DFT-PBEsol gives the (11-20) CoPt2Cu2 surface (R3m) (6.7-Å-thick slab) a mean distance to the nearest neighbour of 2.480 Å, a distance between the film's outermost nuclei of 5.289 Å and a shortest distance between two atoms of 2.286 Å.

N12-SX predicts that an ultrathin sheet of TeO3 (C2/m) (1L) has a mean electron mass of 0.49 electron masses.

DFT-HSE06 predicts that a neutral vacant Mg site (VMg) (next to 3 S and 1 Se) in Mg3Cd5S6Se2 (Cm) (cell size N_atoms = 32) (remark: doubtful: the k-mesh, or the interpolation on it, may be too coarse) has a calculated widest gap near the Fermi level of 2.439 eV.

DFT-r2SCAN gives the (100) surface of BaAuIn3 (I4mm) (4.7 Å film) a work function of 3.6 eV.